Computed values

compound & space group & system & theory & remark & ⁹³Nb quadrupolar coupling constant (C_Q) [MHz] \\
\hline
monoclinic HfO2 & P21/c & Nb on Hf's site next to interstitial F, charge -1, spin 1/2, about C1 symmetry, nucleus: Nb with 7 O at 2.02 to 2.35 Å and 1 F at 2.50 Å, part of the defect and with the most spin & DD-PBE0 on HSE06 geometries & not checked against measurements & 80.6 \\